DFT results

monoclinic ordered BeCdSe1.5Te0.5 in C2
functional: GGA-PBEsol
static k value: 10

InPbIO6 in P312
functional: GGA-PBEsol
static k value: 17

hexagonal Ba4O9Ta2 in P63/m, -2.4% [1-100] uniaxial strain
functional: GGA-PBEsol
static k value: 17

Li2HgSiSe4 in I-42m
functional: GGA-PBEsol
static k value: 12

tetragonal ordered ZnSe0.5Te0.5 in P-4m2
functional: GGA-PBEsol
remark: doubtful
static k value: 11

hexagonal AsCaGaO in P63mc
functional: GGA-PBEsol
static k value: 15

Ga4AlBP6 in P3m1
functional: GGA-PBEsol
remark: doubtful
static k value: 12

rhombohedral ordered Mg0.8Zn0.2Se in R3m
functional: GGA-PBEsol
static k value: 8

rhombohedral F3K3O3Te in R3
functional: GGA-PBEsol
static k value: 7

CsHBr2 in I4/mcm
functional: SG4
static k value: 8

tetragonal Ag2LiNbSe4 in P-42m
functional: GGA-PBEsol
static k value: 6

trigonal AsO6PbSb in P312
functional: GGA-PBEsol
static k value: 17

rhombohedral As7B6Sc in R3
functional: GGA-PBEsol
static k value: 14

monoclinic silica in P21/c
functional: r²SCAN
static k value: 4
experimental value: SiO2 (phase not stated): static permittivity 4 (298 K)

tetragonal strontium lanthanum aluminate in I4mm
functional: GGA-PBEsol
static k value: 21
experimental value: SrLaAlO4 (tetragonal, I4/mmm): static permittivity 17 (at 1 MHz)

trigonal Al2GaP3 in P3m1
functional: GGA-PBEsol
static k value: 11